At the HSE06 level, a tungsten interstitial defect (W_{i}) in diamond cubic elemental silicon (charge +1, spin 1/2, about C3v symmetry, nucleus: Si with 4 Si at 2.35 to 2.37 Å, 5.93 Å from the atom with the most spin, mean of 3 alike) (remark: sensitive to the k-mesh) shows an atomic spin population (Voronoi partitioning) of 0.007 electrons, an integrated s spin density inside the atomic PAW sphere of 0.001 electrons and a PAW-sphere p spin population of the atom of 0.003 electrons.
At the r2SCAN on HSE06 geometries level, the complex formed by a nitrogen vacancy defect and a substitutional phosphorus impurity at the silicon site (v_{N}–P_{Si}) in β-trisilicon tetranitride (charge -3, spin 1/2, on the N site with 3 Si at a mean 1.74 Å, about Cs symmetry, nucleus: Si with 4 N at 1.62 to 1.77 Å, 3.41 Å from the atom with the most spin) (remark: its atoms moved far from the named sites) shows an atomic spin population (Voronoi partitioning) of -0.001 electrons.